[optB88-vdW//rev-vdW-DF2] the reaction RuO3* → RuO2* + O* on Ru(0001) precovered with 15.7 Si per nm², 1.02 nm² cell (remark: the same calculation in rev-vdW-DF2 missed its lab check on clean surfaces' barriers; the surface itself rearranges; an adsorbed state may be short-lived; the barrier may be far too high, as the path may not begin at the reactant's lowest pose; the layer is metastable; only an estimate, as no saddle converged): Ea from the adsorbed reactant = 0.59 eV
[optB88-vdW//rev-vdW-DF2] reaction MoCp(CO)2* → Mo(CO)2* + (Cp)* on Mo(110) precovered with 11.4 O per nm², surface cell area 1.75 nm² (remark: the same calculation in rev-vdW-DF2 missed its lab check on clean surfaces' barriers; the layer has a lower arrangement that the search missed; the barrier may be far too high, as the path may not begin at the reactant's lowest pose): Ea from the adsorbed reactant = 3.70 eV